Task: estimate the optB88-vdW//rev-vdW-DF2 result for Ni(EtCp)2 adsorbed on Al-terminated Ni2Al3(10-11) (remark: the same calculation in rev-vdW-DF2 missed its lab check).
Answer: adsorption energy E_ads (negative = bound) -2.19 eV and E_f [reference phases: Ni(s), CH4(g), H2(g)] 12.86 eV

Task: estimate the r²SCAN+rVV10 result for aniline adsorbed on fluorinated anatase TiO2(001), with 4.7 terminal F per nm² (non-dissociative adsorption, θ = 0.78 nm⁻²) (remark: not checked against measurements; the real surface's reconstruction is left out).
Answer: adsorption energy (negative if bound) -1.43 eV

Q: What does r²SCAN+rVV10//rev-vdW-DF2 give for CoH(PF3)4/Si-terminated CoSi2(111) with an Co precoverage of 6.1 nm⁻² (surface cell area 1.49 nm²) (remark: the same calculation in rev-vdW-DF2 missed its lab check on clean surfaces; may include the slab's own magnetism; an adsorbed state may be short-lived)?
A: The adsorption energy E_ads (negative = bound) is -1.14 eV.

Task: estimate the rev-vdW-DF2 result for acetic acid adsorbed on bare Ag(111) (coverage 0.87 per nm², intact) (remark: the same calculation in r2SCAN+rVV10 missed its lab check).
Answer: adsorption energy (negative if bound) -0.38 eV